First-principles data

Calculations on a Zn atom (bonded to 4 O; 3.81 Å from the defect) at an O vacancy (charge +2; the missing O was bonded to 1 Ga and 2 Zn; nearest metals Zn at 2.0 Å, Zn at 2.0 Å, Ga at 2.6 Å, Ga at 2.9 Å and In at 3.7 Å) in amorphous InGaZnO4 with DFT (r2SCAN) (remark: such values missed their lab check; a learned potential made the glass; includes a lasting rearrangement of the glass) yield a ⁶⁷Zn C_Q of -25.3 MHz and an EFG asymmetry parameter η of 0.62.